Calculated properties

r2SCAN meta-GGA run on amorphous InGaZnO4 of low density (5.53 g/cm³), In atom (bonded to 5 O; 3.16 Å from the defect) at an O vacancy holding two H (charge +2; as one H on metal and a hydroxyl; the missing O was bonded to 3 In and 1 Ga; nearest metals Ga at 1.9 Å, In at 2.3 Å, In at 2.4 Å, In at 2.6 Å and In at 3.5 Å) (remark: not checked against measurements; a learned potential made the glass; includes a lasting rearrangement of the glass; without the cell's charged background, about 0.2 eV higher per unit of positive charge; with the core hole its sign may differ) finished: initial-state In 1s binding-energy shift (relative to its element's mean in the defect-free film) = 0.09 eV, initial-state In 1s binding-energy shift (relative to the same atom without the defect) = 0.15 eV
r2SCAN meta-GGA run on amorphous In2O3, In atom (bonded to 6 O; 3.98 Å from the defect) at interstitial H (charge -1; as H on metal; nearest metals In at 1.9 Å, In at 2.0 Å, In at 2.8 Å, In at 2.8 Å and In at 3.1 Å) (remark: not checked against measurements; a learned potential made the glass; usually not the lowest form at this charge; includes a lasting rearrangement of the glass; without the cell's charged background, about 0.2 eV higher per unit of positive charge; with the core hole its sign may differ) finished: initial-state In 1s binding-energy shift (relative to its element's mean in the defect-free film) = 0.06 eV, initial-state In 1s binding-energy shift (relative to the same atom without the defect) = -0.19 eV